In2SeS (P-3m1), P3m1 order with 0% unlike pairs by PBEsol0 => calculated band gap 1.83 eV
YGaAl4N6 (Cm) by LDA => calculated band gap 2.75 eV